Calculated properties

Formula & Symmetry & Case & Method & Remark & E$_{surf}$ [J/m²] \\
\hline
Y$_{2}$CuAl$_{3}$(10$\bar{1}$0) slab & P6$_{3}$/mmc & 4.8 Å thick film & SevenNet-l3i5 (machine-learned potential) & - & 0.9 \\
SrHfP$_{2}$(11$\bar{2}$0) slab & R3m & 9.6 Å thick film & HISS & doubtful: it includes the strain energy of another functional's geometry & 1.1 \\
MnCo$_{4}$Ga$_{5}$(110) slab & P4/mmm & 4.0 Å thick film & MACE-MPA-0 (machine-learned potential) & - & 1.5 \\
RhCu$_{5}$(110) slab & P4/mmm & 7.3 Å thick film & PBEsol & - & 2.0 \\
CaPdZnGa & R3m & (11-20) surface, 6.5 Å film & SevenNet-0 (machine-learned potential) & - & 0.8 \\
Ti$_{3}$Te(111) slab & Pm$\bar{3}$m & 14.1 Å thick film & r2SCAN+SOC & - & 1.3 \\
Sc$_{3}$SeS$_{2}$(100) slab & Immm & 5.5 Å thick film & HSE12s & doubtful: it includes the strain energy of another functional's geometry & 1.0 \\
MoNi3 & P63/mmc & (10-10) surface, 8.7 Å film & HSE06 & doubtful: it includes the strain energy of another functional's geometry & 2.4 \\
LaIrGe(001) slab & P2$_{1}$3 & 12.9 Å thick film & PET-MAD-S 1.6 (machine-learned potential) & - & 1.2 \\
Ti$_{2}$WSi$_{2}$(101) slab & P4/mbm & 10.6 Å thick film & vdW-DF-cx & doubtful: it includes the strain energy of another functional's geometry & 2.9 \\
Ti$_{8}$Zn(001) slab & I4/mmm & 3.9 Å thick film & HSE06 & doubtful: it includes the strain energy of another functional's geometry & 1.6 \\
Zr$_{2}$Zn$_{3}$(100) slab & Fdd2 & 4.6 Å thick film & r2SCAN+SOC & doubtful: it includes the strain energy of another functional's geometry & 1.7 \\